Computed values

According to rev-vdW-DF2, HCOOH* dissociation to COOH* and H* on Ir(211) with 1.6 preadsorbed methylcyclopentadienyl groups per nm² (supercell area of 1.82 nm²) (remark: this method missed its lab check on clean surfaces' barriers) has a transition-state energy relative to the adsorbed reactant of 0.14 eV and a reverse Ea relative to isolated adsorbed products of 1.18 eV.

At the r2SCAN on HSE06 geometries level, the H-N pair (Hᵢ–N_{P}) in zinc-blende GaP (charge 0, spin 1/2, about C3v symmetry, nucleus: P with 4 Ga at 2.36 Å, 4.32 Å from the atom with the most spin, mean of 3 alike) shows a N↑ − N↓ in the atom's Voronoi cell of -0.001 electrons.

At the rev-vdW-DF2//r2SCAN+rVV10 level, the removal of one surface atom as SiF3(g) on F-covered 4H-SiC(112̄0) (bare starting surface, 11.2 F nm⁻²) (1.07 nm² supercell) (remark: not checked against measurements; a rebuilt layer, which a real surface needn't reach; an upper bound) shows a minimum removal energy over the sites sampled, any ligands coming from the surface of 3.79 eV.

According to r²SCAN, a Ga atom (bonded to 5 O; 3.32 Å from the defect) at interstitial H (charge -1; as a hydroxyl; nearest metals Ga at 2.4 Å, Zn at 2.5 Å, Ga at 2.8 Å, In at 2.8 Å and Zn at 3.0 Å) in a-InGaZnO (In:Ga:Zn = 1:4:1) (remark: not checked against measurements; a learned potential made the glass; metals trap two of the electrons, and in HSE06 such forms are almost never as stable as charge +1; without the cell's charged background, about 0.2 eV higher per unit of positive charge; with the core hole its sign may differ) has a Ga 1s XPS binding energy shift (initial-state approximation) referenced to the mean of all Ga sites in the defect-free film of -0.11 eV and a ΔEB(Ga 1s, initial state) with respect to the same site in the defect-free cell of 0.00 eV.

According to rev-vdW-DF2, SiHCl3 adsorbed on Si-terminated tetragonal MoSi2(112) precovered with 1.8 C6H6 per nm² (1.65 nm² cell) has a r(Cl–Si) within the adsorbate of 2.06 angstrom and a r(Si–H) within the adsorbate of 1.48 angstrom.

At the ωB97M-V//r2SCAN+rVV10 level, Si(OEt)4 adsorbed on fluorinated rutile TiO2(110), with 5.2 terminal F and 5.2 bridging F per nm² (not dissociated, surface concentration 0.87E14 cm-2) (remark: not checked against measurements; depends on the slab's thickness; the surface is metastable, as it has a lower form; a bond of the surface opens) shows an adsorption energy (negative if bound) of -1.79 eV.

According to DD-r2SCAN, B on Ga's site next to Mg on Ga's site in wurtzite GaN (space group P63mc) (in its lowest form at each charge) (remark: not checked against measurements) has a minimum eigenvalue of the elastic dipole tensor P(q = -1), electron chemical potential at the VBM (positive for a defect that expands the host) of -14.6 eV, a middle eigenvalue of the elastic dipole tensor, charge state -1, EF at the valence band maximum (positive for lattice expansion) of -12.2 eV and a P_max(q = -1, EF = E_VBM), largest eigenvalue of the elastic dipole tensor (positive = expansion) of -11.9 eV.

At the r²SCAN level, an O atom (bonded to 2 In and 2 Ga; 3.59 Å from the defect) at interstitial H (charge +1; as a hydroxyl; nearest metals Ga at 2.5 Å, In at 2.7 Å, Zn at 2.8 Å, Ga at 3.1 Å and In at 3.1 Å) in amorphous In-Ga-Zn oxide (In:Ga:Zn = 3:2:1) (remark: such values missed their lab check; a learned potential made the glass; includes a lasting rearrangement of the glass) shows a ¹⁷O quadrupolar coupling constant C_Q of 3.46 MHz and an asymmetry parameter η of the electric field gradient tensor of 0.16.

According to r2SCAN+rVV10, a short-circuited Au(001)/PbZr₀.₅Ti₀.₅O₃(001)/Au(001) capacitor with a tetragonal P4mm film (17 cation planes thick, ending in PbO, ordered alloy, fcc Au strained to fit the film, abrupt single-domain model, planes counted from the interface that the polarization points away from) (remark: not checked against measurements) has a mean Bader charge per cation in cation plane 13 of 1.40 e, a mean Bader charge per cation in cation plane 14 of 2.47 e, a mean Bader charge per cation in cation plane 15 of 1.40 e, a mean Bader charge per cation in cation plane 16 of 2.46 e and a mean Bader charge per cation in cation plane 17 of 1.16 e.

According to HSE, the N-N pair (N_{O}–N_{O}) in zircon-type HfSiO₄ (charge -1, spin 1/2, about C1 symmetry, nucleus: Si with 3 O at 1.62 to 1.63 Å and 1 N at 1.70 Å, 1.7 Å from the atom with the most spin) (remark: this charge is never the stable one; the isotropic part lacks core polarization) has an isotropic ²⁹Si hyperfine parameter A_iso of 31.2 MHz and an anisotropic ²⁹Si hyperfine constant b (A∥ = a + 2b) of 1.08 MHz.

At the HSE level, O interstitial near the amorphous ZrO₂/amorphous Al₂O₃ interface (distance to interface 2 = 5.1 Å, in a-Al₂O₃, CN(O) = 2 at q = +2, CN(Al) = 3 at q = -2) (remark: one site in one model; shallow levels aren't counted; the defect moves or rebonds away from this site; its depth differs with its charge) shows an equilibrium trap charge state with EF at Ev of a-ZrO₂ of 2 e and a charge state of lowest formation energy at the conduction band minimum of amorphous ZrO₂ of -2 e.

According to DLPNO-CCSD(T)/CBS//B3LYP-D4 plus ωB97M-V/SMD solvation, the aqueous oxidation of the Si-Si bond of SiH3-SiH3 (a cluster model of silicon) by H2O2 with H3O⁺ (3 extra waters included explicitly, relative to the preassociated etchant at 1 M, single-step oxidation path) (remark: this method missed its lab check; another saddle is lower in this method) has a log10 of the Eyring rate constant per bond (s⁻¹) at 25 °C and 1 M preassociated etchant of -11.0.

According to r2SCAN ΔSCF on r2SCAN+rVV10 geometries, an O atom (in C4H10AlO4; bonded to C and O; accepting an H bond from O) of the adsorbed product of the step O-AlMe(OiPr)* + O3 → O-Al(OiPr)(OOOMe)* (earlier: AlMe2(OiPr) monomer binds at O-H and loses Me as CH4) on hydroxylated alpha-phase Al₂O₃ (0001) with 15.3 × 10¹⁴ bridging OH groups per cm² (at a coverage of 0.73/nm²) (remark: its lab check passed, but had no case like this; the product may have lower forms) has an O 1s BE shift from the substrate line (initial-state part only) of 3.37 eV.

According to r²SCAN, In on Ga's site next to interstitial Ga in beta-Ga2O3 (space group C2/m) (in its lowest form at each charge) (remark: not checked against measurements) has a minimum eigenvalue of the elastic dipole tensor P(q = +1), electron chemical potential at the VBM (positive for a defect that expands the host) of 29.4 eV, a middle eigenvalue of the elastic dipole tensor, charge state +1, EF at the valence band maximum (positive for lattice expansion) of 31.2 eV and a P_max(q = +1, EF = E_VBM), largest eigenvalue of the elastic dipole tensor (positive = expansion) of 37.4 eV.

At the harmonic transition-state theory on rev-vdW-DF2 level, Si₃H₈* → SiH₃SiHSiH₃* + H* on Si-terminated C54-TiSi₂(111) with 15.4 F/nm² preadsorbed (supercell area of 1.36 nm²) (remark: this method missed its lab check on clean surfaces' barriers; the surface itself rearranges; the layer rearranges into a lower form than its reference; an adsorbed state may be short-lived; it may split as it lands; the layer has a lower arrangement that the search missed; counts from the reactant's rearranged layer; the top may be too high, as its layer is in a higher form than the reactant's; may include a further rebuilding of the surface) shows a log10 of the forward rate constant in s⁻¹ at 200 °C of -13.7, a log10 of the forward rate constant in s⁻¹ at 300 °C of -9.2 and a log10 of the forward rate constant in s⁻¹ at 400 °C of -6.0.

At the RPBE on r2SCAN geometries level, an Al-for-B substitution in HfB₂ (space group P6/mmm, no. 191) (remark: not checked against measurements; may not be converged with the cell's size) shows a dissolution energy of Al with elemental bulk Al and B as reference states of 3.75 eV.